## MnSrRbO$_{4}$ in P2$_{1}$2$_{1}$2$_{1}$
r²SCAN+U results
magnetisation μ$_{0M}$: 0.21 T

## Cu$_{4}$Pd$_{4}$Fe in I4/mmm
r²SCAN results
magnetisation μ$_{0M}$: 0.41 T
spin polarisation P(E$_{F}$): -21 %